| crystal | space group | theory | E_form [eV per atom] |
|---|---|---|---|
| Fe3RhPt2 | P3m1 | r2SCAN meta-GGA | 0.00 |